Computed values

Formula, Space group, Case, Theory, Remark, Result, observed
ZrTiPd, P4/nmm, "(100) surface, 7.9 Å film", r²SCAN, "doubtful: the average over energy may be far from the value at the Fermi level itself, and can even change the other way", density of states within about 0.2 eV of the Fermi energy 0.927 states/eV per atom, -
β-MoGe2, I4/mmm, "Ta substituting for Ge, 1 in 18", PET-MAD-S 1.6 (machine-learned potential), -, ΔE_sub 0.63 eV, -
Ti2Pt3Ni3, "Pmmm, No. 47", -, WC, "doubtful: the average over energy may be far from the value at the Fermi level itself, and can even change the other way", density of states within about 0.4 eV of the Fermi energy 0.587 states/eV per atom, -
Ag4Cu, C2/c, "(001) surface, 4.6 Å film", HSE06, -, calculated VBM–CBM gap 0.00 eV, -
IrPTe(001), "Pbca, No. 61", 6.1-Å-thick slab, r²SCAN, -, EA 4.24 eV, -
TaAl6, -, "(101) film, about 8 Å thick ({771} on the underlying cubic axes), with In for the outermost Al", HSE06, -, calculated VBM–CBM gap 0.00 eV, -
diamond cubic Si, -, "iron at a substitutional site, substitution level 1/32", evGW0@PBEsol, -, calculated width of the largest electronic gap close to EF 0.492 eV; calculated gap between the highest occupied and lowest unoccupied levels 0.492 eV, "undoped Si (adamantine, Fd-3m): band gap 1.12 eV (300 K)"
NbNi2(001), "I4/mmm, No. 139", 15.6-Å-thick slab, HSE06, -, work function φ 5.27 eV, -